We ran PBE0-D3(BJ) on gaseous B(NMe2)2(OiPr) and found that its minimum B-N distance from the central atom to a ligand is 1.422 angstrom, its longest boron-nitrogen distance from centre to ligand is 1.433 angstrom, its d(B-O), centre to ligand is 1.386 angstrom, its IAO atomic charge at the B center is 0.47 e and its QTAIM charge on the central B is 2.29 e. We ran r²SCAN on the B_i defect in TiN (titanium nitride) (Fm-3m) (another low-energy configuration, B with 4 neighboring N, 1.84 Å from the closest N site of the perfect crystal) and found that its shortest B-N interatomic distance is 1.61 angstrom.